Crystal & Symmetry & System & Functional & Remark & Result \\
\hline
cubic diamond (C) & - & point defect Ni$_\text{i}$, zero net charge & HSE06 (partly with r2SCAN force constants) + T-matrix and Boltzmann transport & the same calculation in r2SCAN missed its lab check; rough, as it's largely extrapolated to long waves; from a small supercell, whose images affect the defect strongly; rough, as an atom is too loosely held to be harmonic & lattice thermal conductivity at 300 K (1e21 defects/cm³) 90.2 W/(m K) \\
isolated neutral N–Rb diatomic system & - & lowest-lying state found, taken as positive with the positive pole at Rb & scalar-relativistic r2SCAN & - & dipole moment (0.45 Å apart) 0.08 D; dipole moment (0.5 Å apart) -1.14 D; dipole moment (0.6 Å apart) -1.50 D; dipole moment (0.7 Å apart) -1.04 D; dipole moment (0.8 Å apart) -0.19 D; dipole moment (0.9 Å apart) 0.84 D \\
gaseous GaMe3(NMe3) & - & name: trimethyl(trimethylamine)gallium & binary-encounter-Bethe (BEB) theory on Hartree-Fock orbitals with an ωB97M-V threshold & not checked against measurements & total electron-impact ionization cross section at 70 eV 22.7 Å²; total electron-impact ionization cross section at 100 eV 22.1 Å²; total electron-impact ionization cross section at 200 eV 17.7 Å²; total electron-impact ionization cross section at 500 eV 10.5 Å²; total electron-impact ionization cross section at 1000 eV 6.46 Å² \\
(101)-oriented alpha-cristobalite SiO$_{2}$ with 4.9 Q3 Si-OH surface sites per nm² & - & band of the torsion of OH bonded to Si (2 modes per cell) at the reacting site before the step Hf-O-H* + HfCl4 → Hf-O-HfCl3* + HCl (earlier: HfCl4 binds at O-H and loses Cl as HCl, then H2O replaces the grafted group's Cl with OH, releasing HCl (three times)), A$_{cell}$ = 1.6 nm² & r2SCAN+rVV10 & such values missed their lab check in r2SCAN+rVV10 & harmonic wavenumber of the band's lowest mode 814 cm-1; harmonic wavenumber of the band's highest mode 839 cm-1; harmonic wavenumber (as seen by a field normal to the surface) 816 cm-1; harmonic wavenumber (as seen by a field parallel to the surface) 829 cm-1 \\
GaMe3 adsorbed on bare rutile TiO2(110) & - & adsorbed without dissociation, 0.87/nm² & rev-vdW-DF2//r2SCAN+rVV10 & not checked against measurements; depends on the slab's thickness; at best metastable, as a reacted form is lower in r2SCAN+rVV10 & adsorption energy (negative if bound) -0.59 eV \\
P21/c-phase Hf$_{0.5}$Zr$_{0.5}$O$_{2}$ with 6.25% of cation sites Al, 3.12% of cation sites Ce and 1.56% of O sites vacant to compensate charge & - & fully relaxed, single Zr$_{15}$Hf$_{14}$Al$_{2}$CeO$_{63}$ SQS & DFT (LDA) & not checked against measurements & mean optical permittivity 5.14 \\
amorphous form of InGaZnO$_{4}$ & - & Ga atom (bonded to 4 O; 3.36 Å from the defect) at interstitial H (charge -1; as H on metal; nearest metals Ga at 1.9 Å, In at 1.9 Å, Ga at 3.2 Å, Ga at 3.2 Å and Ga at 3.4 Å) & HSE06 on r2SCAN geometries & such values missed their lab check; a learned potential made the glass; usually not the lowest form at this charge; includes a lasting rearrangement of the glass & quadrupole coupling C_Q of ⁷¹Ga 14.0 MHz \\
single Zn dopant replacing a host atom 1.2 Å under the Cu(110) surface & - & - & rev-vdW-DF2 & - & height of Zn above the clean surface's top atoms -1.05 Å; displacement of Zn from the lattice site 0.11 Å; distance from Zn to the nearest Cu 2.50 Å; Bader charge of Zn 0.21 e; largest displacement of a host atom 0.07 Å \\
AlN (wurtzite), Mg content 4.17% and Sn content 4.17% of cation sites & - & fully relaxed, single Al$_{44}$Mg$_{2}$Sn$_{2}$N$_{48}$ SQS & r2SCAN+rVV10 & this method missed its lab check & optical permittivity perpendicular to c 4.30; optical permittivity along c 4.50 \\
hydrogen-terminated silicon (100)-(2×1) with one hydrogen atom at each end of every dimer & - & band of the scissor of CH2 bonded to C and N (mixed with the antisymmetric deformation of CH3 bonded to C; one mode per cell) at the reacting site after the step Si-H* + Hf(NEtMe)4 → Si-NEtMe* + HfH(NEtMe)3, A$_{cell}$ = 1.2 nm² & DFT-PBEsol & not checked against measurements; the product may have lower forms & infrared intensity (per cell, field normal to the surface) 0.4 km/mol \\
single H-for-Sc substitution 2.6 Å under the mixed Al–Sc termination of Al$_{3}$Sc(111) & - & H sits at the side of the vacancy, whose formation is included & rev-vdW-DF2 & metastable, as the impurity lies lower away from the site & height of H above the clean surface's top atoms -1.65 Å; displacement of H from the lattice site 2.03 Å; distance from H to the nearest Al 1.88 Å; distance from H to the nearest Sc 2.00 Å; Bader charge of H -0.93 e; largest displacement of a host atom 0.10 Å \\
otherwise H-covered Ge(001)-2×1 with its in-plane lattice constant strained by −1.5% & - & reaction Cl* + H* → HCl(g) (recombinative desorption; both atoms leave one Ge atom) with both atoms from the first of two neighbouring top atoms that aren't dimerised (GeH-Cl and GeH-H), lateral cell area of 2.48 nm² & HSE06-D3(BJ)//r2SCAN+rVV10 & r2SCAN+rVV10 missed its lab check on barriers & activation barrier 1.98 eV; reverse barrier (from the adsorbed products) 0.74 eV \\
amorphous mixed oxide of indium, gallium and zinc in the atomic proportions 5:1:6 & - & Zn atom (bonded to 4 O; 2.84 Å from the defect) at interstitial H (charge -1; as a hydroxyl; nearest metals In at 2.6 Å, In at 2.7 Å, In at 2.7 Å, Zn at 2.8 Å and Ga at 2.9 Å) & DFT (r2SCAN) & such values missed their lab check; a learned potential made the glass; metals trap two of the electrons, and in HSE06 such forms are almost never as stable as charge +1; includes a lasting rearrangement of the glass; the sign means little, as η is near 1 & quadrupole coupling C_Q of ⁶⁷Zn 18.1 MHz; field-gradient asymmetry η 0.95 \\
the gas-phase dissociation SnMe2(OMe)2⁺ → SnMe2(OMe)⁺ + OCH3 & - & - & ωB97M-V//ωB97X-D3(BJ) & not checked against measurements & dissociation energy at 0 K 1.25 eV \\
Al_6 adsorbed on O-for-N substituted TiN(111) (the next N layer fully replaced by O) & - & lowest-energy 3D or upright configuration & r2SCAN+rVV10 & an idealized termination & shortest Al-Al distance within the cluster 2.60 Å; shortest distance to a surface O atom 1.84 Å; net Bader charge on the cluster 6.42 e; net Hirshfeld spin moment on the cluster 0.7 μB; adhesion energy against the free cluster frozen in this shape (positive if bound) 11.27 eV \\
beta-Si$_{3}$N$_{4}$ & P6$_{3}$/m, No. 176 & point defect Mg$_\text{Si}$, ground-state configuration in each charge state & hybrid DFT (HSE06) & not checked against measurements & relaxation volume (charge -2, Fermi level at the valence band top) 10.1 Å³; relaxation volume (charge -2, Fermi level at the conduction band bottom) 5.7 Å³; slope of the formation energy with tensile biaxial strain in the (001) plane (charge -2, Fermi level at the valence band top) -211 meV/%; slope of the formation energy with tensile strain under uniaxial stress along [100] (charge -2, Fermi level at the valence band top, minimum over orientations) -98 meV/%; slope of the formation energy with tensile strain under uniaxial stress along [100] (charge -2, Fermi level at the valence band top, maximum over orientations) -21 meV/% \\
Ru(0001) (clean surface) & - & reaction Hf(OtBu)4 → Hf(OtBu)3* + OtBu* (Hf(OtBu)4 = tetrakis(tert-butoxo)hafnium), slab cell with a surface area of 1.57 nm² & r2SCAN+rVV10 & crowded by its periodic images; the saddle may be that of another motion & Hf-O distance at the transition state (a bond that the reaction breaks) 3.35 Å; lower bound on the transition state's imaginary frequency 76 cm-1 \\
Zr$_{4}$Al$_{3}$ intermetallic & P6/mmm, No. 191 & Al excess of 0.2 at.% & r2SCAN + transition-state theory with r2SCAN vibrations & this method missed its lab check on diffusion in compounds; leaves out a mechanism that could be faster; a lower path may exist & Arrhenius activation energy at 300 °C of the net-transport (not tracer) diffusivity of whole formula units (along c) 4.52 eV; log10 of the net-transport (not tracer) diffusivity of whole formula units in cm²/s at 100 °C (along c) -61.0; log10 of the net-transport (not tracer) diffusivity of whole formula units in cm²/s at 300 °C (along c) -39.6; log10 of the net-transport (not tracer) diffusivity of whole formula units in cm²/s at 400 °C (along c) -33.7; prefactor of the net-transport (not tracer) diffusivity of whole formula units (along c) 1 cm²/s; activation volume of the net-transport (not tracer) diffusivity of whole formula units (along c) 0.40 atomic volumes \\
Σ9 (110)/(-7-78)[1-10] asymmetric tilt grain boundary in bcc Ta & - & - & RPBE & not checked against measurements; may depend on the cell's size & work of separation 3.53 J/m² \\
interstitial chlorine in amorphous Ga$_{2}$O$_{3}$ & - & three-coordinate chloride site when q = -1, r(Ga–Cl) = 2.36, 2.46 and 2.59 Å, E$_{C}$ − E$_{F}$ = 0, ½Cl$_{2}$ reference state & DFT (r2SCAN) & a learned potential made the glass; not checked against measurements; one site in one model & formation energy (charge -1) -1.35 eV \\
bare RuAl(110) & - & C atom (bonded to 3 H and Pt, and to Ru of the surface) of intact adsorbed Pt(MeCp)Me3, coverage 1.00 per nm² & r2SCAN ΔSCF on r2SCAN+rVV10 geometries & not checked against measurements; partly dissociated, with a bond stretched by over 18%; at best metastable, as a reacted form is lower & core-level C 1s binding-energy shift (relative to C bonded to 3 H and Pt in gaseous Pt(MeCp)Me3, after adding the adsorbate-free surface's work function) -0.75 eV; initial-state part of the C 1s shift (relative to C bonded to 3 H and Pt in gaseous Pt(MeCp)Me3, after adding the adsorbate-free surface's work function) 1.68 eV; final-state (screening) part of the C 1s shift (relative to C bonded to 3 H and Pt in gaseous Pt(MeCp)Me3, after adding the adsorbate-free surface's work function) -2.43 eV \\
amorphous mixed oxide of indium, gallium and zinc in the atomic proportions 2:1:1 & - & Ga atom (bonded to 4 O at 1.85 to 1.88 Å), defect-free quenched configuration #2 & DFT (r2SCAN) & such values missed their lab check; a learned potential made the glass & quadrupole coupling C_Q of ⁷¹Ga 5.9 MHz; field-gradient asymmetry η 0.39 \\
elementary step CHOH* → HCO* + H* on the Si-terminated (011) surface of IrSi (axes b < a < c) & - & - & rev-vdW-DF2 & not checked against measurements & reaction energy (each species adsorbed separately) -0.71 eV \\
indium-doped Al$_{0.67}$Sc$_{0.33}$N, rocksalt phase, doping level 16.7% of cation sites & - & fully relaxed, single Al$_{24}$Sc$_{16}$In$_{8}$N$_{48}$ SQS & r2SCAN+rVV10 & - & effective coordination number of N 5.6; mean bond length of N 2.138 Å \\
platinum silicide (PtSi) & Pnma, No. 62 & point defect W$_\text{Si}$ & RPBE & not checked against measurements; the crystal distorts easily, so it may depend on the cell & formation energy relative to that of W's most stable site (extreme Pt-rich limit, where a native defect costs no energy) 2.61 eV; formation energy relative to that of W's most stable site (extreme Si-rich limit, where a native defect costs no energy) 3.77 eV; formation energy relative to that of W's most stable site (chemical potentials midway between their two extremes) 3.19 eV \\
polar o-phase Hf$_{0.5}$Zr$_{0.5}$O$_{2}$ (Pca2_1) doped with Al on 6.25% of cation sites, with 1.56% of the O sites vacant for charge compensation and a further 1.56% vacant uncompensated & - & zero pressure, single Hf$_{15}$Zr$_{15}$Al$_{2}$O$_{62}$ SQS realization, uniform (no nucleation or domain walls) switching via Pbcm with through-plane O displacement past the cations & HSE06 on r2SCAN+rVV10 geometries & - & calculated band gap (at the transition state) 1.91 eV \\
Ir(111) with one fcc-bound O atom per four top-layer Ir atoms (2×2 periodicity) & - & Cl atom (in Cl2Si; bonded to Si, and to Ir of the surface) of reacted SiHCl3 (split into Cl2Si (on Ir and O), H (on O) and Cl (on Ir)), 0.98 nm⁻² coverage & PBEsol ΔSCF on r2SCAN+rVV10 geometries & not checked against measurements; other products may be lower & core-level Cl 2p3/2 binding-energy shift (relative to Cl bonded to Si in gaseous SiHCl3, after adding the adsorbate-free surface's work function) -1.89 eV \\
amorphous HfO$_{2}$ with 6.7 OH/nm² & - & reaction Hf(NMe2)4 → HfC8H24N4(H)* (in which the surface's O-H bond parts, with what it took from the surface in brackets; Hf(NMe2)4 = tetrakis(dimethylamido)hafnium) at a full inhibitor layer of trichloro(propyl)silane (bound by Si(nPr)Cl3 + H* → SiC3H7Cl2* + HCl; 2.5 per nm²), less one molecule per cell,, 1.19 nm² slab cell, gas phase at 10 Pa & transition-state theory on rev-vdW-DF2//r2SCAN+rVV10 & not checked against measurements; one patch of a glass that a learned potential made; with estimated vibrations & log10 of the rate constant of the reaction from the adsorbed state in s⁻¹ (250 °C) 10.8 \\
amorphous In-Ga oxide (In:Ga = 3:1) & - & O atom (bonded to 2 In and 1 Ga; 3.11 Å from the defect) at an O vacancy (charge +2; the missing O was bonded to 2 In and 1 Ga; nearest metals In at 2.4 Å, In at 2.5 Å, Ga at 3.0 Å, In at 3.2 Å and Ga at 3.4 Å) & DFT (r2SCAN) & not checked against measurements; a learned potential made the glass; without the cell's charged background, about 0.2 eV higher per unit of positive charge; with the core hole its sign may differ & initial-state O 1s binding-energy shift (relative to its element's mean in the defect-free film) 0.04 eV; initial-state O 1s binding-energy shift (relative to the same atom without the defect) 0.10 eV \\
gaseous SiHI2⁺ & - & cation of: diiodosilyl radical & ωB97M-V//ωB97X-D3(BJ) & - & ground-state spin multiplicity 1 \\
SiBr$_{3}$CH$_{3}$* on Si-terminated TiSi$_{2}$(021) (C49 phase, cell with a < c < b) & - & - & rev-vdW-DF2 & - & C-H bond length within the adsorbate 1.10 Å; C-Si bond length within the adsorbate 1.85 Å; longest Si-Br bond length within the adsorbate 2.24 Å \\
H-terminated Si(001)-(2×1) with one As atom in the nearest equivalent surface site not bonded to the reaction site & - & reaction H* + H* → H2(g) (recombinative desorption) at neighbouring atoms of two dimers in one row (Si-H and Si-H), As without H, 2.36 nm² supercell & ωB97M-V//r2SCAN+rVV10 & not checked against measurements & reaction energy (to the separated products) 2.71 eV; reaction energy (to the adsorbed products, before desorption) 2.65 eV; desorption energy of the gaseous product 0.06 eV \\